Computed values

mercury telluride (HgTe) [P6_3/mmc, #194]; PBE+D3; energy of formation: 0.04 eV/atom; vs lab value: HgTe (cubic, F-43m): formation enthalpy = -32.2 kJ/mol, or -0.167 eV/atom (298 K)
WAs [I4_1md, #109]; DFT (PBE); energy of formation: 0.22 eV/atom
Li2MnFeO4 [P2]; DFT (PBE); energy of formation: -1.71 eV/atom
FeSnN2 [P3m1, #156]; rev-vdW-DF2; energy of formation: 0.23 eV/atom
BiRuO3 [R3m, #160]; TPSS (remark: doubtful: it includes the strain energy of another functional's geometry); energy of formation: -0.86 eV/atom
ThSbS [P4/nmm]; r2SCAN+SOC; energy of formation: -1.54 eV/atom
ScMn6Ge6 [P6/mmm, #191]; RPBE (remark: doubtful: it includes the strain energy of another functional's geometry); energy of formation: -0.30 eV/atom
Li2SnWTe6 [R3, #146]; DFT (PBE); energy of formation: -0.21 eV/atom
NaLaFeTaO6 [F-43m, #216]; DFT (PBE) (remark: doubtful); energy of formation: -2.45 eV/atom
CuCrNI [R3m, #160]; rev-vdW-DF2 (remark: not the ground state); energy of formation: 0.06 eV/atom
TeSe5 [C2, #5], C2 site ordering, fraction of unlike pairs = 33%; PBE+D3(BJ); energy of formation: 0.00 eV/atom
Cs2InAlH6 [Fm-3m, #225]; revTPSS; energy of formation: -0.15 eV/atom
scandium oxide (Sc2O3) [R-3c, #167]; r2SCAN+rVV10 (remark: doubtful: it includes the strain energy of another functional's geometry); energy of formation: -3.91 eV/atom; vs lab value: Sc2O3 (Ia-3): formation enthalpy = -1909.9 kJ/mol (298 K)
Na2BaV2O7 [Cmcm, #63]; PBE+U; energy of formation: -2.38 eV/atom
Mn3Co3Ni2N2 [P-4m2, #115]; optB88-vdW (remark: doubtful: it includes the strain energy of another functional's geometry); energy of formation: -0.12 eV/atom
CrMnP [P4/nmm, #129]; PET-OMat-S (machine-learned potential); energy of formation: -0.46 eV/atom
rock-salt germanium monosulfide [Fm-3m, #225]; DFT (PBEsol); energy of formation: -0.27 eV/atom; vs lab value: GeS (orthorhombic, Pnma): formation enthalpy = -0.358 eV/atom
KYSi2O6 [I-42m]; AM05 (remark: doubtful: it includes the strain energy of another functional's geometry); energy of formation: -2.70 eV/atom
ScGaAs2 [P3m1, #156]; PET-OMAD-S+D3(BJ) (machine-learned potential); energy of formation: -0.47 eV/atom
NiCuIn [P3m1, #156]; LAK (remark: doubtful: it includes the strain energy of another functional's geometry); energy of formation: 0.06 eV/atom
LiScRu2O6 [I-42m]; optB86b-vdW (remark: doubtful: it includes the strain energy of another functional's geometry); energy of formation: -1.76 eV/atom
BiIn3Se2Te4 [Imm2]; DFT (PBEsol); energy of formation: -0.17 eV/atom
MgCdSn2O6 [R3, #146]; MACE-MPA-0 (machine-learned potential); energy of formation: -1.91 eV/atom
ZrTiN2 [Pmmn]; WC (remark: doubtful: it includes the strain energy of another functional's geometry); energy of formation: -1.83 eV/atom